Simulation summary

With HSE06 on r2SCAN geometries, we obtain for SiGe (F-43m) with P on 1.56% of the Si sites (3.7×10²⁰ cm⁻³) (ordered alloy, periodic array of neutral dopants, at the undoped r2SCAN lattice, no spin-orbit coupling) (remark: not checked against measurements) a L-valley energy relative to the conduction band minimum in the undoped host of 0.427 eV and a doping-induced shift of the L valley relative to the conduction band edge of -0.030 eV.